Ca3GaO [Pm-3m, cubic], biaxially strained by +0.8% in the (001) plane by DFT (PBEsol) -> average DOS within approximately ±0.2 eV of the Fermi level 0.726 states/eV per atom
GaAl3N4 [Cm] by r2SCAN meta-GGA -> shear modulus (VRH average) 127.2 GPa, Hill Young's modulus EH 317.1 GPa, Poisson's ratio (Voigt–Reuss–Hill average) 0.247, empirically estimated Vickers hardness 19.20 GPa, speed of sound (longitudinal, polycrystalline) 9.690 km/s